Computed values

formula, space group, functional, nearest neighbours (Y–Y) [Å], nearest neighbours (Ca–Y) [Å]
CaY5, P-62m, r2SCAN, 3.63, 3.64